Simulation summary

[LDA] TiCuPtAl [P4mm, no. 99]: calculated band gap = 0.00 eV
[revPBE] Pb₂AsTaO₆ [Amm2, no. 38], -1% uniaxial strain along [001]: calculated band gap = 0.78 eV
[RPBE] Cu₂InAlO₄ [C2/m, no. 12], -1% biaxial strain in the (001) plane: calculated band gap = 0.71 eV
[optB86b-vdW] CoIr₂Si₆ [P-3m1, no. 164], -2% uniaxial strain along [1-100]: calculated band gap = 0.00 eV
[r²SCAN] InAgO [C2/m, no. 12]: calculated band gap = 0.00 eV
[rev-vdW-DF2] TaPF [P3m1, no. 156]: calculated band gap = 0.00 eV
[PBEsol] W₃C [Pnma, no. 62], -2.4% biaxial strain in the (010) plane, other dimensions held: calculated band gap = 0.00 eV
[PBEsol] Hf₂CuAl [P3m1, no. 156], on the lattice of Ti2CuAl: calculated band gap = 0.00 eV
[HSE06@PBE] SnGeSeTe [R3m, no. 160], +3% uniaxial strain along [0001]: calculated band gap = 0.66 eV
[PBEsol] TaMo [R-3m, no. 166], +4.5% biaxial strain in the (0001) plane: calculated band gap = 0.00 eV
[LDA] MnP-type NiSi [Pnma], +1.2% uniaxial strain along [001]: calculated band gap = 0.00 eV [experiment: unstrained NiSi (Pnma): band gap 0 eV (metallic, no gap)]
[vdW-DF-cx] NiAuSn8 [C222]: calculated band gap = 0.00 eV